Relaxed structures from a DFT study of Mg on Si's site at the perfect 60° dislocation in Si (Fd-3m)

They can include metastable forms and reference structures, such as a clean host or a free molecule. Learned potentials proposed many of the starting structures, and made any amorphous part.

The defect in the dipole's cell (MgSi575, charge +2), relaxed in r2SCAN:
576
Lattice="18.2425 -18.9558 -1.0481 21.6862 18.9558 0.6063 0 0 15.3992" pbc="T T T"
Si 17.628 -2.763 -0.056
Si 23.776 -0.451 -0.139
Si 25.893 0.408 -0.094
Si 19.804 -16.206 -0.004
Si 15.387 -15.429 0.011
Si 22.094 -15.405 0.014
Si 15.477 -3.599 0.006
Si 22.094 -3.581 -0.022
Si 24.302 -2.769 0.011
Si 15.614 -13.084 0.112
Si 22.267 -13.036 0.065
Si 17.826 -12.258 0.074
Si 24.544 -12.273 0.111
Si 17.879 -9.898 0.097
Si 24.592 -9.877 0.111
Si 20.092 -9.095 0.078
Si 13.496 -6.832 0.138
Si 20.04 -6.733 0.051
Si 26.843 -6.649 0.134
Si 15.64 -5.952 0.083
Si 22.253 -5.941 0.056
Si 11.295 -3.181 0.14
Si 13.534 -9.151 0.164
Si 26.849 -9.078 0.173
Si 29.095 -5.762 0.2
Si 29.101 -3.304 0.173
Si 11.334 -9.881 0.33
Si 31.52 -2.615 0.347
Si 10.89 -0.931 0.33
Si 32.146 -0.285 0.418
Si 9.126 -6.152 0.469
Si 38.776 -0.43 0.502
Si 34.436 0.413 0.489
Si 6.913 -6.801 0.585
Si 9.14 -3.864 0.579
Si 34.811 2.758 0.639
Si 4.987 -2.748 0.748
Si 30.711 3.855 0.884
Si 33.012 6.77 0.867
Si 5.426 -0.412 0.964
Si 7.703 0.309 1.036
Si 1.13 0.405 0.965
Si 30.795 6.137 0.99
Si 8.397 2.618 1.133
Si 28.602 9.844 1.111
Si 26.508 6.659 1.222
Si 26.438 9.019 1.243
Si 10.847 3.288 1.348
Si 10.844 5.741 1.302
Si 13.091 9.057 1.324
Si 24.308 13.052 1.337
Si 29.039 0.856 1.429
Si 17.687 5.909 1.443
Si 24.319 5.915 1.396
Si 13.1 6.63 1.369
Si 19.9 6.704 1.44
Si 19.845 9.067 1.404
Si 15.346 9.86 1.38
Si 22.057 9.869 1.375
Si 22.101 12.229 1.392
Si 15.391 12.258 1.374
Si 17.665 13.017 1.413
Si 24.458 15.407 1.411
Si 15.637 2.724 1.505
Si 28.612 3.108 1.505
Si 17.85 3.544 1.528
Si 24.464 3.572 1.532
Si 17.827 15.386 1.458
Si 20.112 16.182 1.469
Si 22.317 2.732 1.57
Si 13.978 -0.457 1.678
Si 16.119 0.387 1.674
Si 20.525 -0.425 1.751
Si 27.139 -0.35 1.842
Si 22.698 0.391 1.774
Si 16.458 -16.235 1.918
Si 18.714 -15.405 1.917
Si 18.752 -3.575 1.886
Si 14.379 -2.807 1.926
Si 20.936 -2.771 1.882
Si 18.914 -13.047 1.987
Si 21.156 -12.246 1.989
Si 21.211 -9.879 2.003
Si 16.793 -9.1 2.029
Si 23.45 -9.093 2.025
Si 16.735 -6.746 2.008
Si 23.411 -6.715 1.993
Si 18.92 -5.934 1.968
Si 25.646 -5.905 2.037
Si 12.365 -3.903 2.044
Si 25.529 -3.526 1.968
Si 27.772 -2.649 2.038
Si 14.574 -12.259 2.051
Si 14.609 -9.923 2.083
Si 27.974 -9.924 2.118
Si 30.231 -6.622 2.147
Si 12.436 -6.185 2.115
Si 32.517 -5.874 2.243
Si 10.237 -9.155 2.292
Si 32.637 -3.482 2.276
Si 34.98 -2.757 2.339
Si 31.213 0.684 2.336
Si 10.231 -6.856 2.357
Si 35.459 -0.421 2.411
Si 37.735 0.38 2.436
Si 5.867 -5.973 2.532
Si 8.124 -2.955 2.539
Si 5.937 -3.644 2.636
Si 33.943 3.622 2.643
Si 31.747 2.936 2.712
Si 10.844 -0.893 2.775
Si 34.056 5.949 2.755
Si 2.175 -0.405 2.891
Si 4.464 0.404 2.93
Si 8.563 -0.672 2.955
Si 4.939 2.741 2.987
Si 29.709 6.843 2.961
Si 29.698 9.143 3.021
Si 7.291 3.463 3.058
Si 7.416 5.854 3.093
Si 27.547 6.058 3.227
Si 9.708 6.595 3.202
Si 11.964 9.898 3.229
Si 25.339 9.872 3.172
Si 25.361 12.214 3.227
Si 12.161 2.625 3.33
Si 14.295 5.875 3.316
Si 23.21 6.72 3.319
Si 16.489 9.07 3.315
Si 23.15 9.071 3.29
Si 18.729 9.854 3.329
Si 18.776 12.224 3.335
Si 21.017 13.021 3.327
Si 14.415 3.494 3.399
Si 21.024 5.91 3.369
Si 16.531 6.689 3.356
Si 21.186 15.383 3.383
Si 23.429 16.211 3.362
Si 12.692 0.306 3.506
Si 19.004 2.745 3.483
Si 25.538 2.781 3.485
Si 21.186 3.553 3.474
Si 27.596 3.753 3.465
Si 17.222 -0.425 3.645
Si 19.385 0.398 3.648
Si 23.896 -0.41 3.724
Si 19.785 -16.204 3.838
Si 22.1 -3.567 3.829
Si 17.636 -2.768 3.802
Si 26.051 0.471 3.75
Si 15.46 -15.433 3.878
Si 22.078 -15.401 3.859
Si 22.261 -13.036 3.913
Si 17.838 -12.255 3.924
Si 17.886 -9.894 3.947
Si 20.098 -9.091 3.927
Si 20.045 -6.726 3.899
Si 15.643 -5.955 3.938
Si 22.258 -5.933 3.904
Si 15.489 -3.6 3.853
Si 11.223 -2.994 3.853
Si 24.314 -2.755 3.86
Si 15.628 -13.079 3.954
Si 24.538 -12.275 3.958
Si 24.587 -9.882 3.96
Si 13.547 -9.177 4.042
Si 26.845 -9.087 4.024
Si 13.514 -6.867 4.042
Si 26.836 -6.664 3.983
Si 29.088 -5.779 4.047
Si 29.078 -3.331 4.008
Si 11.342 -9.896 4.181
Si 31.504 -2.661 4.198
Si 32.098 -0.34 4.247
Si 9.139 -6.089 4.309
Si 34.418 0.402 4.336
Si 6.925 -6.745 4.433
Si 9.136 -3.792 4.406
Si 38.775 -0.431 4.353
Si 34.925 2.73 4.528
Si 5.01 -2.75 4.607
Si 30.801 3.793 4.713
Si 33.021 6.752 4.713
Si 1.11 0.409 4.808
Si 30.81 6.091 4.832
Si 5.522 -0.424 4.851
Si 7.87 0.289 4.971
Si 8.427 2.625 4.992
Si 28.6 9.904 4.966
Si 26.418 6.875 5.107
Si 26.397 9.179 5.116
Si 10.86 3.297 5.204
Si 10.85 5.746 5.156
Si 13.103 6.633 5.22
Si 13.093 9.059 5.174
Si 15.348 9.86 5.23
Si 22.062 9.869 5.226
Si 22.103 12.23 5.243
Si 15.394 12.255 5.224
Si 24.319 13.036 5.183
Si 28.739 2.993 5.339
Si 17.69 5.909 5.297
Si 24.301 5.944 5.252
Si 19.906 6.702 5.294
Si 19.849 9.068 5.257
Si 17.667 13.015 5.262
Si 17.83 15.383 5.306
Si 24.474 15.398 5.265
Si 20.111 16.181 5.317
Si 15.636 2.729 5.364
Si 22.302 2.75 5.426
Si 17.86 3.543 5.398
Si 24.439 3.592 5.387
Si 13.848 -0.497 5.503
Si 16.017 0.379 5.513
Si 20.548 -0.419 5.586
Si 22.709 0.408 5.592
Si 18.76 -3.573 5.741
Si 20.943 -2.765 5.733
Si 27.232 -0.344 5.724
Si 16.489 -16.238 5.797
Si 18.734 -15.408 5.786
Si 18.919 -13.047 5.842
Si 21.16 -12.246 5.843
Si 23.411 -6.713 5.844
Si 18.931 -5.931 5.821
Si 12.295 -3.728 5.808
Si 25.534 -3.522 5.815
Si 14.384 -2.805 5.765
Si 14.602 -12.269 5.905
Si 14.634 -9.943 5.942
Si 21.211 -9.877 5.855
Si 16.805 -9.093 5.88
Si 23.451 -9.093 5.877
Si 16.748 -6.739 5.859
Si 12.393 -6.053 5.931
Si 25.647 -5.903 5.887
Si 27.782 -2.66 5.885
Si 27.973 -9.924 5.969
Si 30.23 -6.625 5.998
Si 10.249 -9.129 6.126
Si 32.519 -5.885 6.097
Si 32.642 -3.498 6.127
Si 10.227 -6.828 6.194
Si 34.984 -2.766 6.19
Si 31.376 0.657 6.23
Si 35.457 -0.431 6.258
Si 37.74 0.379 6.289
Si 29.092 0.877 6.347
Si 5.88 -5.943 6.391
Si 8.185 -2.944 6.414
Si 5.98 -3.616 6.502
Si 34.022 3.634 6.496
Si 31.845 2.941 6.552
Si 34.083 5.96 6.603
Si 2.147 -0.407 6.722
Si 4.42 0.411 6.741
Si 4.929 2.743 6.827
Si 29.722 6.871 6.776
Si 8.766 -0.72 6.913
Si 7.286 3.475 6.897
Si 7.412 5.861 6.939
Si 29.71 9.17 6.851
Si 27.521 6.195 7.018
Si 27.581 3.918 7.117
Si 9.706 6.598 7.051
Si 11.963 9.897 7.081
Si 25.329 9.922 7.074
Si 25.365 12.255 7.106
Si 12.159 2.597 7.187
Si 14.292 5.871 7.168
Si 21.032 5.915 7.232
Si 16.528 6.689 7.207
Si 23.214 6.729 7.186
Si 16.486 9.07 7.166
Si 23.152 9.083 7.152
Si 18.727 9.856 7.18
Si 18.773 12.225 7.187
Si 21.014 13.021 7.178
Si 21.177 15.383 7.233
Si 23.418 16.204 7.205
Si 25.585 2.809 7.306
Si 14.404 3.486 7.251
Si 12.756 0.283 7.43
Si 19.044 2.754 7.356
Si 21.244 3.561 7.366
Si 17.228 -0.414 7.462
Si 19.407 0.404 7.481
Si 17.634 -2.756 7.647
Si 23.834 -0.404 7.553
Si 25.969 0.461 7.555
Si 19.801 -16.21 7.704
Si 22.091 -15.408 7.718
Si 15.483 -3.59 7.708
Si 22.107 -3.561 7.68
Si 24.317 -2.742 7.704
Si 15.466 -15.434 7.753
Si 15.635 -13.082 7.816
Si 22.265 -13.039 7.767
Si 17.842 -12.252 7.778
Si 24.542 -12.277 7.812
Si 17.888 -9.891 7.8
Si 24.59 -9.881 7.812
Si 20.1 -9.087 7.78
Si 13.505 -6.821 7.836
Si 20.048 -6.723 7.753
Si 26.84 -6.657 7.833
Si 15.648 -5.943 7.783
Si 22.261 -5.927 7.756
Si 11.3 -3.168 7.839
Si 13.55 -9.139 7.859
Si 26.847 -9.083 7.875
Si 29.093 -5.773 7.9
Si 29.091 -3.321 7.857
Si 11.35 -9.863 8.019
Si 10.89 -0.921 8.03
Si 31.524 -2.665 8.052
Si 32.213 -0.367 8.13
Si 9.132 -6.13 8.169
Si 38.77 -0.429 8.221
Si 34.482 0.396 8.22
Si 6.915 -6.758 8.285
Si 9.145 -3.846 8.28
Si 4.986 -2.747 8.449
Si 34.928 2.732 8.404
Si 30.839 3.861 8.482
Si 33.039 6.788 8.545
Si 5.423 -0.411 8.663
Si 7.7 0.309 8.735
Si 1.127 0.401 8.674
Si 30.826 6.15 8.655
Si 29.048 0.948 8.806
Si 8.392 2.618 8.831
Si 28.601 9.898 8.806
Si 28.693 3.219 8.994
Si 10.842 3.289 9.046
Si 10.842 5.742 9.002
Si 26.451 6.842 8.987
Si 13.09 9.058 9.025
Si 26.412 9.157 8.991
Si 17.689 5.914 9.147
Si 24.327 5.943 9.114
Si 13.098 6.632 9.069
Si 19.902 6.708 9.147
Si 19.845 9.071 9.108
Si 15.347 9.86 9.084
Si 22.056 9.874 9.082
Si 22.099 12.233 9.095
Si 15.392 12.256 9.083
Si 17.667 13.017 9.117
Si 24.308 13.054 9.05
Si 24.456 15.408 9.116
Si 15.637 2.728 9.21
Si 17.849 3.549 9.239
Si 17.827 15.386 9.167
Si 20.113 16.182 9.175
Si 22.432 2.77 9.32
Si 24.622 3.608 9.293
Si 13.978 -0.451 9.379
Si 16.118 0.391 9.376
Si 20.556 -0.403 9.451
Si 27.211 -0.294 9.5
Si 22.739 0.419 9.466
Si 18.733 -15.405 9.642
Si 18.764 -3.561 9.588
Si 14.382 -2.799 9.627
Si 20.952 -2.752 9.583
Si 16.486 -16.239 9.667
Si 18.921 -13.043 9.695
Si 14.586 -12.252 9.747
Si 21.162 -12.24 9.693
Si 21.217 -9.871 9.705
Si 16.798 -9.092 9.73
Si 23.457 -9.081 9.726
Si 16.741 -6.739 9.709
Si 23.422 -6.699 9.693
Si 18.928 -5.922 9.67
Si 25.658 -5.884 9.734
Si 12.369 -3.892 9.743
Si 25.55 -3.495 9.659
Si 27.797 -2.616 9.726
Si 14.612 -9.917 9.783
Si 27.974 -9.924 9.82
Si 12.446 -6.172 9.813
Si 30.228 -6.62 9.851
Si 10.258 -9.126 9.979
Si 32.515 -5.877 9.957
Si 32.632 -3.485 9.996
Si 31.201 0.742 9.95
Si 10.242 -6.832 10.055
Si 34.976 -2.761 10.053
Si 5.866 -5.963 10.242
Si 8.123 -2.951 10.242
Si 35.443 -0.424 10.162
Si 37.729 0.381 10.165
Si 5.936 -3.636 10.342
Si 33.956 3.637 10.346
Si 31.741 2.984 10.38
Si 34.066 5.96 10.438
Si 10.842 -0.893 10.476
Si 2.179 -0.406 10.597
Si 4.468 0.402 10.634
Si 29.749 6.927 10.611
Si 8.562 -0.669 10.656
Si 4.941 2.739 10.691
Si 29.717 9.212 10.703
Si 7.292 3.462 10.76
Si 7.417 5.853 10.794
Si 27.599 6.147 10.887
Si 9.708 6.595 10.903
Si 11.963 9.899 10.932
Si 25.329 9.902 10.935
Si 12.153 2.624 11.028
Si 14.292 5.875 11.016
Si 23.212 6.723 11.035
Si 16.487 9.069 11.018
Si 23.148 9.076 11
Si 18.726 9.855 11.032
Si 18.776 12.224 11.039
Si 25.355 12.237 10.961
Si 21.016 13.022 11.032
Si 14.404 3.493 11.096
Si 28.055 3.876 11.131
Si 21.027 5.914 11.078
Si 16.527 6.689 11.057
Si 21.187 15.383 11.088
Si 23.431 16.21 11.07
Si 12.689 0.305 11.206
Si 19.021 2.747 11.182
Si 21.213 3.557 11.179
Si 17.225 -0.425 11.341
Si 19.39 0.399 11.342
Si 25.874 2.88 11.268
Si 23.933 -0.374 11.416
Si 26.11 0.523 11.444
Si 22.125 -3.539 11.529
Si 17.635 -2.769 11.502
Si 19.803 -16.203 11.553
Si 15.425 -15.427 11.598
Si 22.09 -15.398 11.567
Si 22.266 -13.032 11.616
Si 17.835 -12.251 11.627
Si 17.888 -9.888 11.648
Si 20.103 -9.08 11.628
Si 20.057 -6.712 11.599
Si 15.635 -5.963 11.638
Si 22.273 -5.91 11.604
Si 15.486 -3.606 11.552
Si 11.22 -2.995 11.554
Si 24.35 -2.721 11.558
Mg 28.987 1.228 11.636
Si 15.62 -13.074 11.659
Si 24.542 -12.269 11.66
Si 24.591 -9.875 11.66
Si 13.527 -9.196 11.739
Si 26.848 -9.078 11.724
Si 13.503 -6.88 11.741
Si 26.839 -6.65 11.683
Si 29.082 -3.306 11.709
Si 29.086 -5.766 11.75
Si 11.311 -9.92 11.871
Si 31.481 -2.622 11.901
Si 9.139 -6.094 12.011
Si 31.953 -0.257 11.976
Si 6.924 -6.751 12.137
Si 9.135 -3.796 12.108
Si 38.785 -0.435 12.064
Si 34.337 0.434 12.058
Si 30.408 3.776 12.186
Si 5.012 -2.751 12.316
Si 34.862 2.756 12.259
Si 32.999 6.718 12.392
Si 1.117 0.411 12.513
Si 30.769 6.076 12.478
Si 5.528 -0.425 12.555
Si 7.874 0.287 12.674
Si 8.429 2.623 12.693
Si 28.607 9.897 12.668
Si 26.481 6.784 12.841
Si 26.427 9.116 12.835
Si 10.858 3.295 12.905
Si 10.849 5.745 12.856
Si 13.101 6.633 12.92
Si 13.091 9.058 12.875
Si 15.346 9.858 12.934
Si 22.057 9.87 12.931
Si 22.103 12.23 12.947
Si 15.393 12.252 12.931
Si 24.315 13.047 12.906
Si 17.684 5.905 12.995
Si 24.326 5.935 12.954
Si 19.898 6.702 12.995
Si 19.844 9.067 12.958
Si 17.666 13.012 12.965
Si 17.829 15.378 13.013
Si 24.474 15.405 12.977
Si 20.111 16.178 13.021
Si 15.624 2.723 13.054
Si 22.366 2.752 13.101
Si 17.845 3.538 13.081
Si 24.533 3.586 13.083
Si 13.844 -0.505 13.2
Si 16.012 0.373 13.208
Si 20.553 -0.417 13.275
Si 22.719 0.407 13.285
Si 18.761 -3.573 13.438
Si 20.946 -2.764 13.431
Si 16.476 -16.233 13.497
Si 18.728 -15.403 13.485
Si 18.919 -13.042 13.542
Si 21.162 -12.238 13.542
Si 23.428 -6.688 13.543
Si 18.929 -5.932 13.519
Si 12.287 -3.743 13.507
Si 25.568 -3.462 13.521
Si 14.376 -2.816 13.464
Si 27.253 -0.228 13.486
Si 14.578 -12.27 13.603
Si 14.618 -9.946 13.641
Si 21.219 -9.867 13.554
Si 16.794 -9.097 13.578
Si 23.462 -9.075 13.575
Si 16.744 -6.742 13.558
Si 12.381 -6.071 13.631
Si 25.67 -5.863 13.587
Si 27.836 -2.576 13.601
Si 27.975 -9.92 13.668
Si 30.229 -6.616 13.698
Si 10.23 -9.166 13.828
Si 32.514 -5.867 13.793
Si 32.629 -3.469 13.827
Si 10.215 -6.858 13.893
Si 34.977 -2.756 13.886
Si 35.431 -0.417 13.949
Si 37.726 0.385 13.98
Si 31.172 0.799 13.968
Si 5.883 -5.958 14.098
Si 8.185 -2.95 14.116
Si 33.799 3.674 14.147
Si 5.981 -3.628 14.207
Si 31.516 3.081 14.174
Si 34.047 5.974 14.305
Si 2.158 -0.403 14.422
Si 4.428 0.413 14.441
Si 28.888 1.245 14.439
Si 4.941 2.745 14.53
Si 29.721 6.802 14.465
Si 29.693 9.114 14.547
Si 8.766 -0.726 14.615
Si 7.294 3.477 14.599
Si 27.622 5.848 14.644
Si 7.416 5.864 14.639
Si 27.732 3.454 14.82
Si 9.708 6.601 14.751
Si 23.155 9.074 14.845
Si 11.964 9.902 14.78
Si 25.345 9.883 14.774
Si 25.373 12.227 14.808
Si 12.157 2.591 14.886
Si 14.402 3.481 14.948
Si 14.289 5.866 14.867
Si 21.03 5.909 14.923
Si 16.524 6.684 14.905
Si 23.215 6.72 14.878
Si 16.485 9.064 14.866
Si 18.723 9.852 14.88
Si 18.773 12.22 14.887
Si 21.012 13.018 14.879
Si 21.18 15.379 14.933
Si 23.417 16.213 14.908
Si 19.023 2.745 15.023
Si 25.565 2.744 15.033
Si 21.217 3.55 15.015
Si 12.754 0.276 15.129
Si 17.222 -0.421 15.155
Si 19.4 0.396 15.171
